DFT results

Q: What does LAK give for LuSi [Cmcm] (r2SCAN structure, axes c < a < b)?
A: The product ρλ of resistivity and mean free path (constant mean free path, along a) is 45.6 ×10⁻¹⁶ Ω m², the product ρλ of resistivity and mean free path (constant mean free path, along b) is 31.4 ×10⁻¹⁶ Ω m², the product ρλ of resistivity and mean free path (constant mean free path, along c) is 7.48 ×10⁻¹⁶ Ω m² and the product ρλ of resistivity and mean free path (constant mean free path, from the conductivity's mean over directions) is 16.0 ×10⁻¹⁶ Ω m².

Task: estimate the PBE0-D3(BJ) result for the gas-phase reaction AlMe2(OiPr) + HF → AlMe2F + iPrOH (remark: not checked against measurements; the reactants first form a complex; the barrier from the reactants' complex may be much higher).
Answer: activation enthalpy at 298 K (one step, from separated reactants) -42.4 kJ/mol and activation entropy at 298 K and 1 bar (one step, from separated reactants) -143 J/(mol K)

Q: What does harmonic transition-state theory on r2SCAN+rVV10//rev-vdW-DF2 give for the reaction Al(CH3)2F* → Al(CH3)2* + F* on Mo(110) (remark: the same calculation in rev-vdW-DF2 missed its lab check on barriers)?
A: The log10 of the backward rate constant in s⁻¹ (300 °C, per site at unit coverages) is 11.2 and the log10 of the reaction probability per collision from the gas (300 °C) is 0.0.

Q: What does r2SCAN-D4/SMD//B3LYP-D4 give for Si-N bond breaking in silicon nitride (modeled by the cluster Si(OH)3-NH2) by an aqueous etchant of HF plus H3PO4 (associative mechanism, 3 additional explicit waters, preformed etchant complex at 1 mol/L) (remark: this method missed its lab check; the change with temperature is unreliable; ωB97M-V's Si-N barriers are far below those from measured etch rates)?
A: The log10 of the Eyring rate per bond in s⁻¹ (80 °C, 1 mol/L of preassociated etchant) is 9.1 and the log10 of the Eyring rate per bond in s⁻¹ (160 °C, 1 mol/L of preassociated etchant) is 10.0.

Q: What does PBEsol on rescaled r2SCAN geometries give for a freestanding 2.32 nm (100) film of Cu [Fm-3m] (13-atomic-layer-thick film) (remark: this method missed its lab check on elements' work functions)?
A: The work function is 4.63 eV.

Q: What does HSE06 give for a Co-for-Hf substitution (CoHf) in monoclinic HfO2 [P2_1/c] (most stable geometry for each charge state) (remark: the supercell may bias an open shell's anisotropy; not checked against measurements)?
A: The transition level above the valence band top at a hydrostatic volume change of -1.5% (-1/-2) is 2.241 eV, the transition level above the valence band top at a hydrostatic volume change of +1.5% (-1/-2) is 2.074 eV, the transition level above the valence band top at -2% biaxial strain in the (001) plane (-1/-2) is 2.452 eV, the transition level above the valence band top at +2% biaxial strain in the (001) plane (-1/-2) is 1.917 eV, the transition level above the valence band top at -1% strain under uniaxial stress along [100] (-1/-2) is 2.228 eV and the transition level above the valence band top at +1% strain under uniaxial stress along [100] (-1/-2) is 2.073 eV.

Task: estimate the r2SCAN+rVV10 result for the reaction Mo(CO)6 → MoC6O6* (in which the surface's Si-O bond parts) on dried non-crystalline SiO2 featuring exposed, strained Si sites and free OH groups at an areal density of 1.4 nm⁻² (A = 1.45 nm² per cell) (remark: one patch of a glass that a learned potential made; the slab has a lower form).
Answer: O-Si distance at the transition state (a bond that the reaction forms) 1.90 Å, C-O distance at the transition state (a bond that the reaction forms) 1.83 Å, Si-O distance at the transition state (a bond that the reaction breaks) 1.88 Å and lower bound on the transition state's imaginary frequency 315 cm-1

Q: What does ωB97M-V with measured sublimation enthalpies give for the overall reaction RhCl(CO)2(g) + (1/3) Al(CH3)3(g) → Rh(s) + (1/3) AlCl3(g) + (1/2) C2H6(g) + 2 CO(g) (remark: this method missed its lab check)?
A: The reaction enthalpy at 298 K is -2.03 eV.

Q: What does DD-RSH-CAM give for a Mg-for-Y substitution (MgY) in YAl3N4 [Cm] (chemically ordered alloy) (remark: this method missed its lab check)?
A: The highest stable charge is 1 e and the lowest stable charge is -1 e.

Q: What does scalar-relativistic ωB97M-V give for a free pair of neutral hydrogen and xenon atoms (lowest state identified, atoms colliding head-on, vs. initial relative kinetic energy) (remark: not checked against measurements)?
A: The distance of closest approach (at 1 eV) is 1.859 Å, the distance of closest approach (at 3 eV) is 1.472 Å, the distance of closest approach (at 10 eV) is 1.118 Å, the distance of closest approach (at 30 eV) is 0.839 Å, the distance of closest approach (at 100 eV) is 0.568 Å and the distance of closest approach (at 300 eV) is 0.3684 Å.

Q: What does r2SCAN+rVV10//rev-vdW-DF2 give for *MoO2Cl2 + *H → *MoO2Cl + *HCl over Mo/N-terminated β-phase Mo2N(001) (remark: the same calculation in rev-vdW-DF2 missed its lab check; probably too high; only an estimate, as no saddle converged)?
A: The activation barrier from the separately adsorbed reactants is 2.59 eV.

Task: estimate the r2SCAN+rVV10 result for a free-standing (110) slab of polar orthorhombic (Pca21) ZrO2 with 8 cation layers (bulk P ∥ c, 2×1 cell, adsorbate-free) (remark: not checked against measurements).
Answer: effective coordination number in cation layer 1 (counted from the surface, mean of both faces) 5.2, effective coordination number in cation layer 2 (counted from the surface, mean of both faces) 6.6, effective coordination number in cation layer 3 (counted from the surface, mean of both faces) 6.8 and effective coordination number in cation layer 4 (counted from the surface, mean of both faces) 6.8

Q: What does B2GP-PLYP-D3(BJ)//ωB97X-D3(BJ) give for gaseous GeH2I2 (name: diiodogermane) (remark: not checked against measurements; probably a little low, as the bonds to iodine come out too short)?
A: The vertical electron affinity is 0.31 eV and the anion vertical detachment energy is 2.68 eV.

Q: What does r²SCAN give for an O atom (neighbours Zn at 1.88 Å (which has 3 O), Zn at 1.89 Å (4 O), In at 2.04 Å (5 O); 2.84 Å from the defect) at an O vacancy (charge +1; the missing O was bonded to 4 Zn; nearest metals Zn at 1.8 Å, Zn at 2.1 Å, Zn at 2.7 Å, Zn at 2.8 Å and Ga at 3.5 Å) in amorphous oxide with a metal composition of In:Ga:Zn = 1:3:6 (remark: a learned potential made the glass; this form is never the stable one in HSE06)?
A: The net s spin on the atom (in its PAW sphere) is 0.005 electrons and the net p spin on the atom (in its PAW sphere) is 0.034 electrons.

Q: What does CCSD(T)//ωB97X-D3(BJ) give for the gas-phase reaction e + SiH2Cl2 → SiHCl2 + H⁺ + 2e (remark: not checked against measurements)?
A: The thermochemical threshold energy at 0 K is 17.51 eV.

Q: What does transition-state theory on r2SCAN+rVV10 give for the etch step H2O2(g) → H2O (near the surface, with no covalent bond to it) + O (on its neighbour Si and the site's own Si), with the surface's Si-Si (the named bond) parted (the first reaction of H2O2 near the Si-Si back bond of (*Si)3SiF) on Si(111), with one H on each top Si atom (1.15 nm² cell) (remark: this method missed its lab check on barriers; another bond may react more easily)?
A: The log10 of the rate of crossing the barrier in s⁻¹ (from the gas at 1 Torr, per free site, 25 °C) is -5.5, the log10 of the rate of crossing the barrier in s⁻¹ (from the gas at 1 Torr, per free site, 250 °C) is -2.4, the log10 of the rate of crossing the barrier in s⁻¹ (from the gas at 1 Torr, per free site, 600 °C) is -0.6, the log10 of the rate constant of crossing the barrier in s⁻¹ (from the adsorbed state, 25 °C) is 0.7, the log10 of the rate constant of crossing the barrier in s⁻¹ (from the adsorbed state, 250 °C) is 5.4 and the log10 of the rate constant of crossing the barrier in s⁻¹ (from the adsorbed state, 600 °C) is 7.9.

Task: estimate the ωB97M-V/SMD//B3LYP-D4 result for In–N bond cleavage in In(OH)F(H2O)-NHIn(OH)2(H2O) (a cluster model of InN) by F⁻ in aqueous solution (plus 3 explicit H2O, etchant conc. 1 M, route beginning with attachment of the incoming group to the metal) (remark: this method missed its lab check; the metal has fewer neighbors than in many solids, so may react far more easily than its film; the metal may hold too few waters; ωB97M-V's barriers on metals are below measured ones; forms with a further bridge, which can be much lower, were left out).
Answer: Gibbs energy barrier at 25 °C (largest rise from the reactants or any minimum reached first) 65.1 kJ/mol and log10 of the Eyring rate per bond in s⁻¹ (25 °C, 1 mol/L of etchant) 1.4

Q: What does ωB97M-V//ωB97X-D3(BJ) give for the product complex of the gas-phase protolysis IrCl3 + HI → IrCl2I + HCl (triplet) (remark: not checked against measurements; strong spin-orbit coupling is left out)?
A: The enthalpy at 298 K relative to the separated reactants is -104.3 kJ/mol.

Q: What does LAK + defect scattering theory give for Cd on a lattice site (CdNb) in Nb [Im-3m]?
A: The residual resistivity in the dilute limit is 4.78 μΩ cm per at.%.

Task: estimate the r²SCAN result for an O atom (bonded to 2 In, 1 Ga and 1 Zn; 2.55 Å from the defect) at an O vacancy (charge +2; the missing O was bonded to 1 In, 2 Ga and 1 Zn; nearest metals Ga at 2.1 Å, In at 2.2 Å, Ga at 2.3 Å, Zn at 2.4 Å and Ga at 3.6 Å) in a-InGaZnO4 (cooling rate 270 K/ps) (remark: such values missed their lab check; a learned potential made the glass).
Answer: quadrupole coupling C_Q of ¹⁷O 1.61 MHz and field-gradient asymmetry η 0.53

Q: What does r2SCAN+rVV10 on rev-vdW-DF2 geometries give for an ordered monolayer of the alkyne C6H10 (R-C≡CH → RCC* + ½ H2, R = butyl) on (0001) face of bare cobalt (5.44 molecules/nm², 2 per cell) (remark: this kind of calculation missed its lab check; such changes were mostly too negative)?
A: The change in work function on coating is -1.45 eV.

Q: What does r2SCAN+rVV10 give for polar orthorhombic HfO2 (space group 29) with a cation-site Ce fraction of 12.5% (mechanically free, single Hf28Ce4O64 SQS, monodomain, long axis as 1, polarization as 3, sign of P taken from the fluorite reference) (remark: not checked against measurements)?
A: The elastic constant C11 is 375 GPa, the elastic constant C22 is 397 GPa, the elastic constant C33 is 388 GPa, the elastic constant C23 is 139 GPa, the elastic constant C13 is 122 GPa and the elastic constant C12 is 153 GPa.

Q: What does HSE06 on r2SCAN geometries give for an In atom (bonded to 6 O; to 5 O without the defect; 2.48 Å from the defect) at interstitial H (charge +1; as a hydroxyl; nearest metals Zn at 2.3 Å, In at 2.5 Å, Zn at 2.7 Å, Zn at 2.7 Å and Zn at 2.8 Å) in amorphous In-Zn mixed oxide with a molar In-to-Zn ratio of 1:3 (remark: such values missed their lab check, which had only other elements; a learned potential made the glass; includes a lasting rearrangement of the glass)?
A: The quadrupole coupling C_Q of ¹¹⁵In is -265 MHz.

Task: estimate the HSE06 on r2SCAN geometries result for an H atom (neighbours In at 1.83 Å (which has 4 O), In at 2.12 Å (5 O); nearest O at 2.71 and 2.72 Å) at an O vacancy holding two H (charge +1; as two H on metals; the missing O was bonded to 2 In and 1 Zn; nearest metals Zn at 1.8 Å, In at 2.1 Å, In at 2.2 Å, In at 3.2 Å and In at 3.4 Å) in amorphous In-Zn mixed oxide with a molar In-to-Zn ratio of 1:1 (remark: a learned potential made the glass; the structure isn't a minimum in HSE06; this form is never the stable one in HSE06).
Answer: net s spin on the atom (in its PAW sphere) 0.031 electrons

Task: estimate the r²SCAN result for the inversion domain boundary of the type IDB* on (10-10) in ZnO [P63mc] (under 2% compressive biaxial strain in the plane, repeated every 32 Å) (remark: not checked against measurements; a shift away from the gap comes only from the repetition).
Answer: theoretical band gap narrowing 0.014 eV, valence band edge relative to the perfect crystal's 0.023 eV and conduction band edge relative to the perfect crystal's 0.008 eV

Q: What does RPBE//rev-vdW-DF2 give for SiHBr2(ads) → SiBr2(ads) + H(ads) on Si-terminated C54-phase TiSi2(111)?
A: The activation barrier from the adsorbed reactant is 0.16 eV.

Q: What does PBEsol give for migration of the Ag vacancy in face-centered cubic Ag (path: a nearest-neighbour hop) (remark: this method missed its lab check)?
A: The lowest principal value of the saddle's elastic dipole less the ground state's orientation average (positive if it expands the crystal) is -0.1 eV, the middle principal value of the saddle's elastic dipole less the ground state's orientation average (positive if it expands the crystal) is 0.7 eV and the highest principal value of the saddle's elastic dipole less the ground state's orientation average (positive if it expands the crystal) is 5.7 eV.

Q: What does PBEsol give for a rutile-based superlattice of TiO2 and ZrO2 layered parallel to the (110) plane (1 and 3 cation planes in turn, stress-free, space group Pm, the ideal rutile cell's axes a ≤ b, single domain at 0 K and fixed strain) (remark: the same calculation in r2SCAN+rVV10 missed its lab check; the cell is polar, so this may be a frozen ferroelectric's response; undoped rutile TiO2 comes out much too soft)?
A: The lowest principal static permittivity is 33.4, the middle principal static permittivity is 36.8 and the highest principal static permittivity is 43.3.

Task: estimate the scalar-relativistic r2SCAN result for a free pair of neutral potassium and cobalt atoms (lowest-energy spin-unrestricted solution found).
Answer: expectation value of S² (1.8 Å apart) 2.05, expectation value of S² (2 Å apart) 2.05, expectation value of S² (2.2 Å apart) 2.04 and expectation value of S² (2.4 Å apart) 2.04

Task: estimate the ωB97M-V//PBE0-D3(BJ) result for the gas-phase reaction Ti(MeCp)(OiPr)3 → Ti(MeCp)(OiPr)2 + OiPr (remark: not checked against measurements).
Answer: bond dissociation enthalpy at 298 K 349.5 kJ/mol, Gibbs energy of reaction at 298 K and 1 bar 292 kJ/mol, Gibbs energy of reaction at 500 K and 1 bar 250 kJ/mol and Gibbs energy of reaction at 700 K and 1 bar 208 kJ/mol

Task: estimate the ωB97M-V//ωB97X-D3(BJ) result for gaseous CH3CHCH2CH2CH3 (remark: not checked against measurements).
Answer: adiabatic ionization energy 6.96 eV

Q: What does scalar-relativistic LDA give for a free pair of neutral oxygen and tantalum atoms (lowest-energy state found, with respect to the isolated atoms) (remark: not checked against measurements)?
A: The interaction energy (0.5 Å apart) is 849.1 eV, the interaction energy (0.6 Å apart) is 461.1 eV and the interaction energy (0.7 Å apart) is 253.5 eV.